First-principles data

formula; case; method; rhodium–oxygen distance for the bond that the reaction cleaves [Å]; MBO of the Rh–O bond that breaks in the reaction; hydrogen–silicon distance for the bond that the reaction cleaves [Å]; MBO of the H–Si bond that breaks in the reaction; Rh–Si separation for the bond created by the reaction [Å]; Rh–Si Mayer BO (bond made in the reaction)
transition state of the gas-phase silylation Rh(hfac)(CO)2 + SiH2Cl2 → Rh(SiHCl2)(CO)2 + Hhfac; "singlet path, step 2 of 2; Hhfac: hexafluoroacetylacetone (enol), hfac: hexafluoroacetylacetonate"; ωB97X-D3(BJ); 2.02; 0.43; 2.59; 0.04; 2.31; 0.89